| formula | space group | method | result |
|---|---|---|---|
| trirutile LiNbO6W | - | r2SCAN | rigidity modulus 66.6 GPa; modulus of elasticity in tension 168 GPa; Poisson's ratio ν 0.26; crystal density 6.20 g/cc; inverse volume compressibility 113 GPa; elastic anisotropy index Aᵁ 1.7 |
| Ba2Ga3GeZn4 | P-4m2, tetragonal | r2SCAN | volume per atom 21.9 Å3/atom |
| AgAlAuMn | F-43m, cubic | r2SCAN | average Mn Bader charge 0.87 e; average Ag Bader charge -0.66 e; average Au Bader charge -1.70 e; average Al Bader charge 1.49 e |
| CaNi2Y | Amm2, orthorhombic | r2SCAN | interband part of Im ε(ω) at a photon energy of 0.5 eV 47; interband part of Im ε(ω) at a photon energy of 0.75 eV 36; interband part of Im ε(ω) at a photon energy of 1 eV 27; interband part of Im ε(ω) at a photon energy of 1.25 eV 28; interband part of Im ε(ω) at a photon energy of 1.5 eV 24; interband part of Im ε(ω) at a photon energy of 2 eV 16 |